DFT results

At the HSE06@PBE level, ordered In1.5Al0.5O3 (R3) shows a calculated maximum bandgap in the neighbourhood of the Fermi energy of 3.103 eV and a calculated energy gap between occupied and unoccupied states of 3.103 eV.
According to r²SCAN, a Ge7C(11-20) slab (P3m1) (7.6 Å thick film) (remark: doubtful: it includes the strain energy of another functional's geometry) has a specific surface energy of 0.64 J m⁻².